DFT results

| Formula | System | Functional | Participation of the named motion in the band [%] |
|---|---|---|---|
| SiO2(101) (α-cristobalite, 4.9 single silanols/nm²) | band of the bend of OH bonded to Si (mixed with the Si-O stretch of OH bonded to Si; the higher in wavenumber of 2 such; one mode per cell) at the reacting site before the step O-SiH2I* + H2O → O-SiH2(OH)* + HI (earlier: SiH2I2 binds at O-H and loses I as HI), 1.6 nm² cell | r2SCAN+rVV10 | 42 |